(2H)_O in low-density a-InGaZnO4 (density 5.53 g/cm³), mean over sites / HISS (remark: a learned potential made the glass; not checked against measurements) / reaction energy per H atom for vacancy filling by H2 gas (negative if favourable), vacancy charge 0 empty and 0 filled, EF at the conduction band minimum 0.05 eV / reaction energy per H atom for vacancy filling by H2 gas (negative if favourable), vacancy charge +2 empty and 0 filled, EF at the conduction band minimum -0.33 eV
O vacancy binding two H atoms in amorphous In-Ga-Zn-O (In:Ga:Zn = 2:1:3), mean over sites / HSE06 (relaxed in HSE06) (remark: a learned potential made the glass; not checked against measurements) / reaction energy per H atom for vacancy filling by H2 gas (negative if favourable), vacancy charge 0 empty and 0 filled, EF at the conduction band minimum 0.22 eV / reaction energy per H atom for vacancy filling by H2 gas (negative if favourable), vacancy charge +2 empty and 0 filled, EF at the conduction band minimum 0.39 eV
O vacancy with one H inside, in amorphous InZnO (cation ratio In:Zn = 1:1), mean over 6 sites with 1 In + 3 Zn around the site / HSE06 (remark: a learned potential made the glass; not checked against measurements) / reaction energy per H atom for vacancy filling by H2 gas (negative if favourable), vacancy charge 0 empty and +1 filled, EF at the conduction band minimum -0.78 eV / reaction energy per H atom for vacancy filling by H2 gas (negative if favourable), vacancy charge +2 empty and +1 filled, EF at the conduction band minimum -0.21 eV
V_O containing one H in a-In2O3, mean over 11 sites with 4 In around the site / HSE06 (remark: a learned potential made the glass; not checked against measurements) / reaction energy per H atom for vacancy filling by H2 gas (negative if favourable), vacancy charge +2 empty and +1 filled, EF at the conduction band minimum 0.18 eV
V_O-2H complex in a-InZnO with In:Zn = 5:1, mean over sites / HSE06 (relaxed in HSE06) (remark: a learned potential made the glass; not checked against measurements) / reaction energy per H atom for vacancy filling by H2 gas (negative if favourable), vacancy charge +2 empty and 0 filled, EF at the conduction band minimum 0.65 eV / reaction energy per H atom for vacancy filling by H2 gas (negative if favourable), vacancy charge 0 empty and 0 filled, EF at the conduction band minimum 0.07 eV